Computed values

Within DFT (r2SCAN), Tl6TeO6 (space group No. 148) is found to have a Tl 6s orbital occupancy per atom of 1.7, a normalized first moment of the occupied Tl 6s projected density of states about the VBM of -3.51 eV, a Tl 6p orbital occupancy per atom of 0.8, a normalized first moment of the occupied Tl 6p projected density of states about the VBM of -2.96 eV, a Te 5s orbital occupancy per atom of 0.7 and a normalized first moment of the occupied Te 5s projected density of states about the VBM of -9.32 eV. Within r2SCAN+rVV10, CaLa6Se8 (space group Fm-3m) is found to have a La 5d orbital occupancy per atom of 2.0, a La 4f orbital occupancy per atom of 0.2, a barycentre of the filled part of the La 4f band referenced to the Fermi energy of -2.74 eV, a Se 4p orbital occupancy per atom of 4.6 and a barycentre of the filled part of the Se 4p band referenced to the Fermi energy of -3.94 eV. Tl4CaU3O12 (space group No. 229) was studied in DFT (r2SCAN), where its Tl 6s orbital occupancy per atom equals 1.8, its normalized first moment of the occupied Tl 6s projected density of states about the VBM equals -2.82 eV, its Tl 6p orbital occupancy per atom equals 0.5, its normalized first moment of the occupied Tl 6p projected density of states about the VBM equals -2.86 eV, its U 6d orbital occupancy per atom equals 1.8 and its normalized first moment of the occupied U 6d projected density of states about the VBM equals -3.76 eV. TaFeAs (space group F-43m) was studied in DFT (r2SCAN), where its Ta 5d orbital occupancy per atom equals 4.0, its normalized first moment of the occupied Ta 5d projected density of states about the VBM equals -2.49 eV, its Fe 3d orbital occupancy per atom equals 7.1, its normalized first moment of the occupied Fe 3d projected density of states about the VBM equals -1.50 eV, its As 4s orbital occupancy per atom equals 1.5 and its normalized first moment of the occupied As 4s projected density of states about the VBM equals -12.12 eV. Within DFT (r2SCAN), Hf2TiNi4As4 (space group Pm) is found to have a Hf 5d orbital occupancy per atom of 3.2, a barycentre of the filled part of the Hf 5d band referenced to the Fermi energy of -3.37 eV, a Ti 3d orbital occupancy per atom of 3.0, a barycentre of the filled part of the Ti 3d band referenced to the Fermi energy of -2.39 eV, a Ni 3d orbital occupancy per atom of 8.9 and a barycentre of the filled part of the Ni 3d band referenced to the Fermi energy of -2.37 eV. ScPd8Sb2 (space group No. 71) was studied in DFT (r2SCAN), where its Sb 5p orbital occupancy per atom equals 3.3 and its barycentre of the filled part of the Sb 5p band referenced to the Fermi energy equals -4.53 eV. Within r2SCAN+U, Zn3CoO4 (space group Pmn21) is found to have a Zn 3d orbital occupancy per atom of 9.9, a normalized first moment of the occupied Zn 3d projected density of states about the VBM of -4.86 eV, a Co 3d orbital occupancy per atom of 7.2, a normalized first moment of the occupied Co 3d projected density of states about the VBM of -2.45 eV, an O 2p orbital occupancy per atom of 5.4 and a normalized first moment of the occupied O 2p projected density of states about the VBM of -3.37 eV. Within r2SCAN+rVV10, KLa5Te8 (space group No. 82) is found to have a K 3p orbital occupancy per atom of 6.0, a normalized first moment of the occupied K 3p projected density of states about the VBM of -13.44 eV, a La 5d orbital occupancy per atom of 1.9, a La 4f orbital occupancy per atom of 0.2, a normalized first moment of the occupied La 4f projected density of states about the VBM of -1.10 eV and a Te 5s orbital occupancy per atom of 1.7.